Experiment gives Ti (ω, P6/mmm) at ambient pressure a bulk modulus of 138 GPa. According to PBEsol, Ti (P6/mmm) (at 12 GPa) has a K$_{0}$ of 160 GPa.
According to PBEsol, ZrHfN$_{2}$ (R$\bar{3}$m) (at the lattice parameters of ZrTiN$_{2}$) has a K$_{0}$ of 405 GPa.
According to PBEsol, MgZn$_{2}$Se$_{3}$ (I$\bar{4}$m2) has a K$_{0}$ of 59 GPa.
According to PET-OMat-S+D3(BJ) (machine-learned potential), Ga2AlP2As (Cm) has a K$_{0}$ of 78 GPa.
At the PET-OMAD-S (machine-learned potential) level, In$_{2}$AlPSb$_{2}$ (I$\bar{4}$m2) shows a K$_{0}$ of 51 GPa.
According to PBEsol, TiTaNbAl$_{5}$ (P4/mmm) has a K$_{0}$ of 132 GPa.
Measurements on LiNbO3 (trigonal, R3c) at ambient pressure find a bulk modulus of 114.9 GPa (single crystal, 293 K, Hill average of single-crystal constants, adiabatic, resonance). At the PET-OMAD-S (machine-learned potential) level, ferroelectric LiNbO$_{3}$ (at 4 GPa) shows a K$_{0}$ of 128 GPa.
At the PBEsol level, ScGaN2 (P3m1) (-1% biaxial strain in the (0001) plane) shows a K$_{0}$ of 165 GPa.